ZnSi2O5 (Cccm, orthorhombic)
functional: r2SCAN
calculated VBM–CBM gap: 4.80 eV

FeIn2O5H (P3m1, trigonal)
functional: r2SCAN+rVV10
calculated VBM–CBM gap: 1.37 eV

MoCoN2 (P63/mmc, hexagonal)
functional: r2SCAN
calculated VBM–CBM gap: 0.05 eV

IrOsTa (Ama2, orthorhombic)
functional: r2SCAN
calculated VBM–CBM gap: 0.00 eV